Computed values

We ran PBEsol on Ge_As in rhombohedral ScAsO3 (space group R3m, No. 160) (1 in 7) (remark: doubtful: two programs disagree under PBEsol) and found that its largest spin moment on one atom is 0.328 μB.

When Zr_In in beta-W-type Nb3In (1 in 8) is calculated with PBEsol, the density of states within about 0.4 eV of the Fermi level is 1.172 states/eV per atom.

When Sc_La (3-fold site) in rhombohedral LaB2C (space group R-3m, No. 166) (1 in 6) is calculated with SevenNet-l3i5 (machine-learned potential), the substitution energy is -0.04 eV.

We ran r2SCAN on Ge_C in orthorhombic Al4CO4 (space group Cmc21, No. 36) (1 in 6) and found that its calculated widest gap near the Fermi level is 3.198 eV and its calculated gap between filled and empty levels is 3.198 eV.

We ran N12 on a slab cut parallel to the (110) plane of BaSr2Zn (about 8 Å thick (on the ordered crystal's own axes), with K for the outermost Ba) and found that its density of states within about 0.2 eV of the Fermi level is 1.161 states/eV per atom.

When the (10-11) surface of trigonal La2Pd6In (space group P-3m1, No. 164) (3.9 Å film) is calculated with PBEsol, the work function is 3.17 eV.

When trigonal Co2Pt3Ni (space group P-3m1, No. 164) is calculated with r²SCAN+rVV10, the density of states within about 0.4 eV of the Fermi level is 0.898 states/eV per atom, the spin polarisation near the Fermi level is -57.57 % and the largest spin moment on one atom is 2.123 μB.

When neutral I_i in rhombohedral KICl2 (space group R-3m, No. 166) (28-atom cell, from the pure elements) is calculated with r²SCAN+rVV10 (remark: doubtful: it includes the strain energy of another functional's geometry), the defect formation energy is 0.30 eV.

When a (001) film of Rh2Ni3 (about 13 Å thick ({110} on the underlying cubic axes), with Pt for the outermost Ni) is calculated with r2SCAN, the density of states within about 0.2 eV of the Fermi level is 1.286 states/eV per atom, the spin polarisation near the Fermi level is -28.03 % and the largest spin moment on one atom is 0.938 μB.

When a two-dimensional (2D) nanosheet of rhombohedral Sn2PtSe6 (space group R-3, No. 148) (1 layer) is calculated with HSEsol, the mean electron mass is 0.57 electron masses.

We ran BEEF-vdW on the (010) surface of orthorhombic LiSrAs (space group Pnma, No. 62) (11.2 Å film) and found that its ionization potential is 3.32 eV.

We ran r2SCAN on neutral V_O in triclinic Sc5O2 (space group P-1, No. 2) (28-atom cell, Sc-rich) and found that its defect formation energy is -0.07 eV.

We ran vdW-DF3-opt1 on the (111) surface of L12 TaRh3 (8.9 Å film) and found that its work function is 5.17 eV.

When monoclinic Zr2Ta3C5 (space group C2/m, No. 12) is calculated with LDA, the density of states within about 0.4 eV of the Fermi level is 0.283 states/eV per atom.

We ran r2SCAN on the (110) surface of Co2PtCu2 (space group Immm) (4.2 Å film) and found that its density of states within about 0.2 eV of the Fermi level is 0.564 states/eV per atom, its spin polarisation near the Fermi level is -43.29 % and its largest spin moment on one atom is 2.095 μB.

We ran LDA on a two-dimensional (2D) nanosheet of monoclinic In2S3 (space group Cm, No. 8) (3 layers) (remark: doubtful) and found that its ionization potential is 6.36 eV.

We ran optB88-vdW on Ag substituting for Ru in CsCl-type RuSi (space group Pm-3m) (1 in 16) and found that its density of states within about 0.4 eV of the Fermi level is 0.286 states/eV per atom.

We ran r2SCAN on Cr2PdTe6 (space group P-31m) (remark: doubtful: it includes the strain energy of another functional's geometry) and found that its energy of formation is -0.34 eV per atom.

When orthorhombic CrNi3Mo4B4 (space group Aem2, No. 39) is calculated with r2SCAN, the density is 8.622 g/cm³, the mean distance to the nearest neighbour is 2.145 Å, the lattice constant a is 8.946 Å, the lattice constant b is 7.520 Å, the lattice constant c is 7.501 Å and the mean distance from Cr to its 4 nearest neighbours is 2.212 Å.

We ran r²SCAN+D3(BJ) on trigonal Ga6Al2N7P (space group P3m1, No. 156) and found that its density of states within about 0.4 eV of the Fermi level is 0.043 states/eV per atom.

When the (010) surface of monoclinic Cs2TiF4Cl2 (space group C2/m, No. 12) (6.9 Å film) is calculated with PBEsol, the mean distance to the nearest neighbour is 2.253 Å, the distance between the film's outermost nuclei is 5.380 Å and the shortest distance between two atoms is 1.846 Å.

When the (100) surface of orthorhombic Co3Pt3Ni2 (space group Immm, No. 71) (7.3 Å film) is calculated with PBEsol, the surface energy is 2.56 J/m².

When monoclinic BaSr3Cu2As2O2 (space group Pm, No. 6) is calculated with PBEsol, the mean electron mass is 0.83 electron masses.

We ran HSE06 on the (100) surface of orthorhombic LaYO3 (space group Pnma) (12.1 Å film) and found that its electron affinity is 1.68 eV.